First-principles data

## cubic magnesium oxide [#225], B_{Mg}-Sc_{Mg} pair, charge state +2, Cs symmetry
PBEsol at r²SCAN's lattice results
interatomic distance d_B–O from the defect B, averaged over 3 adjacent O atoms: 1.413 angstrom